Within GGA-PBEsol, a neutral Mg vacancy (V_Mg) in Zn2Au4LaMg (R-3m, rhombohedral) (32-atom cell, μi = μi(pure element)) (remark: doubtful) is found to have a defect formation enthalpy ΔHf of 1.43 eV.

Within SevenNet-l3i5 (machine-learned potential), a neutral Al vacancy (V_Al) (site 2 of 3) in Al4AgPd3Y2 (P-4m2, tetragonal) (30-atom cell, μi = μi(pure element)) is found to have a defect formation enthalpy ΔHf of 1.58 eV.

A neutral Kr interstitial in KInH (R-3m) (24-atom cell, from the pure elements) was studied in GGA-PBEsol, where its defect formation enthalpy ΔHf equals 0.36 eV.

Within GGA-PBEsol, neutral O at an interstitial site (O_i) in GaIn6Sb7 (P1, triclinic) (28-atom cell, μi = μi(pure element)) is found to have a defect formation enthalpy ΔHf of -1.48 eV.

A neutral Cd vacancy (next to 4 Se) in Mg2Cd4S3Se3 (P3m1) (48-atom cell, from the pure elements) was studied in r²SCAN, where its defect formation enthalpy ΔHf equals 4.07 eV.

Within GGA-PBEsol, a neutral Ti vacancy (V_Ti) (site 2 of 2) in Ti2PbSrO6 (C2/m, monoclinic) (40-atom cell, μi = μi(pure element)) is found to have a defect formation enthalpy ΔHf of 10.97 eV.

Within r2SCAN+D3(BJ)-ATM, neutral S on the W site (S_W) (site 2 of 2) in W2Nb2S7Te (P3m1, trigonal) (36-atom cell, μi = μi(pure element)) (remark: doubtful: it includes the strain energy of another functional's geometry) is found to have a defect formation enthalpy ΔHf of 4.96 eV.

Within GGA-PBEsol, neutral Pb on the Te site (Pb_Te) (site 2 of 4) in Sn3Pb3Se2Te4 (Cm, monoclinic) (36-atom cell, μi = μi(pure element)) (remark: doubtful) is found to have a defect formation enthalpy ΔHf of 1.62 eV.

Neutral Zn on the Te site (Zn_Te) in ZnY6Te2 (P-62m, hexagonal) (27-atom cell, μi = μi(pure element)) was studied in GGA-PBEsol, where its defect formation enthalpy ΔHf equals 2.70 eV.

Within GGA-PBEsol, a neutral Au interstitial (Au_i) in Al2Au3 (R-3m, rhombohedral) (Au-rich environment, 35 atoms per supercell) is found to have a defect formation enthalpy ΔHf of 1.64 eV.

Within GGA-PBEsol, a neutral N vacancy (V_N) (site 6 of 8) in GaIn2Sc5N8 (Cm, monoclinic) (32-atom cell, μi = μi(pure element)) is found to have a defect formation enthalpy ΔHf of 2.43 eV.

Within LDA, neutral H at an interstitial site (H_i) in Ir3Sc5 (P63/mcm, hexagonal) (Ir-rich environment, 32 atoms per supercell) (remark: doubtful: it includes the strain energy of another functional's geometry) is found to have a defect formation enthalpy ΔHf of -1.09 eV.

Within r2SCAN+D3(BJ), a neutral Sb interstitial (Sb_i) in InPd7Sb2As2 (C2/m, monoclinic) (48-atom cell, μi = μi(pure element)) (remark: doubtful: it includes the strain energy of another functional's geometry) is found to have a defect formation enthalpy ΔHf of 0.41 eV.

Within HSE, neutral Al on the Fe site (Al_Fe) in AlFeNaH6 (P312, trigonal) (72-atom cell, μi = μi(pure element)) (remark: doubtful: it includes the strain energy of another functional's geometry) is found to have a defect formation enthalpy ΔHf of 1.76 eV.

Neutral Ca on the Zn site (Ca_Zn) in ZnCa2O3 (Immm, orthorhombic) (30-atom cell, μi = μi(pure element)) was studied in r²SCAN, where its defect formation enthalpy ΔHf equals -3.45 eV.

A neutral Ga vacancy (site 3 of 3) in Y2PdCu3Ga4 (P-4m2) (30-atom cell, from the pure elements) was studied in r2SCAN-L (remark: doubtful: it includes the strain energy of another functional's geometry), where its defect formation enthalpy ΔHf equals 1.47 eV.